Simulation summary

silver jarosite (AgFe3(SO4)2(OH)6) by r²SCAN+U -> principal EFG component Vzz at the Ag site -4.56 ×10²¹ V/m², asymmetry parameter of the electric field gradient at Ag 0.03, principal EFG component Vzz at the Fe site 5.23 ×10²¹ V/m², asymmetry parameter of the electric field gradient at Fe 0.24, principal EFG component Vzz at the H site 3.76 ×10²¹ V/m², asymmetry parameter of the electric field gradient at H 0.06